* Si(nPr)Cl3 adsorbed on bare Cu(111), coverage 1.14 per nm², intact: r2SCAN+rVV10 (remark: this method missed its lab check; at best metastable, as a reacted form is lower in r2SCAN+rVV10) energy of adsorption, negative when adsorption is favorable -0.75 eV
* SiH3(NMe2) adsorbed on β-Si3N4(0001) with 6.0 NH2 and 6.0 NH per nm², coverage 0.67 per nm², intact: r2SCAN+rVV10 (remark: not checked against measurements) energy of adsorption, negative when adsorption is favorable -0.40 eV
* CO2 adsorbed on Si0.5Ge0.5(100)-(2×1), with one H on each dimer atom, coverage 0.82 per nm², intact: RPBE-D3//r2SCAN+rVV10 (remark: not checked against measurements; one random arrangement of the alloy) energy of adsorption, negative when adsorption is favorable -0.16 eV
* Zr(OtBu)4 adsorbed on hydroxylated α-Al2O3(0001), with 15.3 bridging OH per nm², coverage 0.73 per nm², intact: rev-vdW-DF2//r2SCAN+rVV10 (remark: not checked against measurements) energy of adsorption, negative when adsorption is favorable -0.94 eV
* CH$_3$C(CH$_3$)NH adsorbate on Rh(111): RPBE//rev-vdW-DF2 (remark: the same calculation in rev-vdW-DF2 missed its lab check) E$_{ad}$ (negative = bound) -0.24 eV, formation energy taking CH$_4$(g), NH$_3$(g) and H$_2$(g) as reference states 3.24 eV
* NH$_3$ on (CH$_3$)$_3$CN-precovered Mo(110) (1.7 (CH$_3$)$_3$CN/nm²), 1.75 nm² cell: RPBE//rev-vdW-DF2 (remark: the same calculation in rev-vdW-DF2 missed its lab check on clean surfaces) E$_{ad}$ (negative = bound) -0.63 eV
* HBr adsorbed on α-cristobalite SiO2(101) with 2.4 OSiMe3 and 2.4 OH per nm², coverage 0.61 per nm², intact: RPA+rSE@PBEsol//r2SCAN+rVV10 (remark: not checked against measurements; one of several forms of this termination) energy of adsorption, negative when adsorption is favorable -0.38 eV
* TiCl4 adsorbed on fluorinated anatase TiO2(001), with 4.7 terminal F per nm², coverage 0.78 per nm², intact: RPBE-D3//r2SCAN+rVV10 (remark: not checked against measurements; the real surface's reconstruction is left out) energy of adsorption, negative when adsorption is favorable -0.71 eV
* AlMe2Cl adsorbed on amorphous HfO2 with 6.7 OH per nm², coverage 0.84 per nm², intact: HSE06-D3//r2SCAN+rVV10 (remark: not checked against measurements; one small patch, and a learned potential made the glass; counts from the monomer, though the vapour can be largely dimers) energy of adsorption, negative when adsorption is favorable -2.29 eV
* H$_2$S over Ir(111) partly covered by a (2×2) O adlayer of one-quarter monolayer in fcc threefold hollows, coverage 0.98 per nm², intact: vdW-DF2 (remark: not checked against measurements) energy of adsorption, negative when adsorption is favorable -0.86 eV
* dicobalt hexacarbonyl tert-butylacetylene adsorbed on hydroxylated bixbyite Y2O3(111), with 3.1 bridging OH per nm², coverage 0.52 per nm², intact: RPBE-D3//r2SCAN+rVV10 (remark: not checked against measurements) energy of adsorption, negative when adsorption is favorable -1.29 eV
* Mo(CO)6 adsorbed on fluorinated β-Ga2O3(010), with 2.9 terminal F and 8.7 bridging F per nm², coverage 0.73 per nm², intact: r2SCAN+rVV10 (remark: not checked against measurements; the surface is metastable, as it has a lower form) energy of adsorption, negative when adsorption is favorable -1.08 eV
* HNMe2 adsorbed on Si(111), with one H on each top Si atom, coverage 0.87 per nm², intact: HSE06-D3//r2SCAN+rVV10 (remark: not checked against measurements) energy of adsorption, negative when adsorption is favorable -0.31 eV
* MoO$_2$Cl$_2$ on an AlN(0001) slab with NH$_2$ on three out of four top Al atoms and NH$_3$ on the others, coverage 1.00 per nm², intact: r2SCAN+rVV10 (remark: not checked against measurements; the slab has an unscreened polarization field) energy of adsorption, negative when adsorption is favorable -0.63 eV
* Al(N(CH3)2)2I adsorbed on Al/Sc-terminated Al3Sc(111): rev-vdW-DF2 (remark: this method missed its lab check; some starts fell apart, so it may be short-lived) E$_{ad}$ (negative = bound) -2.20 eV, formation energy relative to Al(s), CH$_4$(g), NH$_3$(g), HI(g) and H$_2$(g) 0.09 eV
* CO on the Si/Ti-terminated C54 TiSi$_2$(131) surface (a < b < c setting): RPBE//rev-vdW-DF2 (remark: the same calculation in rev-vdW-DF2 missed its lab check) E$_{ad}$ (negative = bound) -1.23 eV, formation energy taking CH$_4$(g), H$_2$O(g) and H$_2$(g) as reference states 1.49 eV